Simulation summary

tetragonal Sc-Co-In compound Sc2CoIn [#123], (100) facet, terminated by a half layer of Sc, with CoIn beneath by r2SCAN meta-GGA => m_loc of the uppermost Co sites 0.69 μB
double perovskite IrCoLa2O6, (11-3) facet, O-terminated, with 3 O beneath by r2SCAN meta-GGA => m_loc of the uppermost Co sites 2.46 μB, m_loc of the uppermost Ir sites 0.54 μB
orthorhombic Co2P (cobalt phosphide) [#62], (100) facet, Co-terminated, with Co, P, P, Co, Co and Co beneath by r2SCAN meta-GGA => m_loc of the uppermost Co sites 1.15 μB
rhombohedral AgVS2O8 [#148], (10-14) facet, O-terminated, with O and O beneath by r2SCAN+U => m_loc of the uppermost V sites 1.53 μB
orthorhombic V-Au compound VAu2 [#71], (011) facet, terminated by a half layer of V, with Au beneath by r2SCAN meta-GGA => m_loc of the uppermost V sites 2.41 μB
tetragonal BaCo2Ge2 (barium cobalt germanide) [#139], (101) facet, Ge-terminated, with Co beneath by r2SCAN meta-GGA => m_loc of the uppermost Co sites 1.63 μB
rhombohedral Ba4HfRu3O12 (barium hafnium ruthenium oxide) [#166], (01-12) facet, BaO-terminated, with BaO2 beneath by r2SCAN meta-GGA => m_loc of the uppermost Ru sites 0.85 μB
Heusler AlTaCo2, (100) facet, terminated by a half layer of Co, with TaAl beneath by r2SCAN meta-GGA => m_loc of the uppermost Co sites 0.98 μB
hexagonal Ce-Pd-Tl compound CePdTl [#189], (10-10) facet, terminated by a half layer of CePdTl, with Tl beneath by r2SCAN meta-GGA => m_loc of the uppermost Ce sites 1.08 μB
cubic Fe-Co compound FeCo [#227], (100) facet, FeCo-terminated, with FeCo beneath by r2SCAN meta-GGA => m_loc of the uppermost Fe sites 3.15 μB, m_loc of the uppermost Co sites 2.05 μB
monoclinic NiAsO2 [#13], (001) facet, O-terminated, with NiAs beneath by r2SCAN meta-GGA => m_loc of the uppermost Ni sites 1.57 μB
monoclinic Na2RuO3 (sodium ruthenium oxide) [#15], (111) facet, O-terminated, with O beneath by r2SCAN meta-GGA => m_loc of the uppermost Ru sites 0.89 μB
tetragonal Sc-Co compound Sc2Co [#140], (101) facet, Sc-terminated, with Co beneath by r2SCAN meta-GGA => m_loc of the uppermost Co sites 0.93 μB
U2O2Te [I4/mmm], (101) surface, ending in half a plane of Te over O by r2SCAN meta-GGA => m_loc of the uppermost U sites 2.21 μB
monoclinic FeOSe [#14], (100) facet, Se-terminated, with Fe beneath by r2SCAN meta-GGA => m_loc of the uppermost Fe sites 3.25 μB
triclinic Sr2CoWO6 (strontium cobalt tungsten oxide) [#2], (1-10) facet, terminated by a half layer of Co, with SrO2 beneath by r2SCAN+U => m_loc of the uppermost Co sites 2.34 μB